When a surface O atom (bonded to H and Si, and to Sr of the adsorbate; 0.4 Å below the adsorbate-free surface's top heavy atom) beside intact adsorbed Sr(C5Me5)2 on α-cristobalite SiO2(101) surface with 4.9 single silanol groups per nm² (adsorbed at an areal density of 0.61/nm²) is calculated with PBEsol ΔSCF on r2SCAN+rVV10 geometries (remark: its lab check passed, but had no case like this; at best metastable, as a reacted form is lower), the binding energy E_b of the oxygen 1s level with respect to the vacuum level of the surface without adsorbates (calibrated to one measured line) is 537.20 eV and the ΔE_B(O 1s) relative to the substrate line is -0.74 eV.
When a surface O atom (bonded to Hf, and to C of the adsorbate; accepting an H bond from O; 0.2 Å above the adsorbate-free surface's top heavy atom) beside reacted hexafluorobutadiene (split into F (on Hf) and C4F5 (on O)) on hydroxylated (-111) surface of monoclinic HfO2 (2.3 terminal OH/nm², 2.3 bridging OH/nm², 2.3 H2O/nm²) (adsorbed at an areal density of 0.76/nm²) is calculated with PBEsol ΔSCF on r2SCAN+rVV10 geometries (remark: its lab check passed, but had no case like this; other products may be lower), the binding energy E_b of the oxygen 1s level with respect to the vacuum level of the surface without adsorbates (calibrated to one measured line) is 536.76 eV and the ΔE_B(O 1s) relative to the substrate line is 1.87 eV.